According to HSE06@PBE, a sheet of W4TeSe7 (remark: doubtful) has an electron affinity (EA) of 3.0 eV.
At the HSE06@PBE level, w-aluminum nitride (10-10) (8.1 Å film) shows an electron affinity (EA) of 2.7 eV. Experimentally, AlN (P63mc) has an electron affinity of 1.9 eV.
At the optB88-vdW level, PbSe2Sn (11-20) in R-3m (8.7 Å film) shows an electron affinity (EA) of 3.8 eV.
At the rev-vdW-DF2 level, an ultrathin sheet of ordered NiCl1.5Br0.5 in C2/m (2 layers) shows an electron affinity (EA) of 5.7 eV.